Within HSEsol, AgI [Fm-3m] is found to have a magnetic moment of 0.00 μB/atom.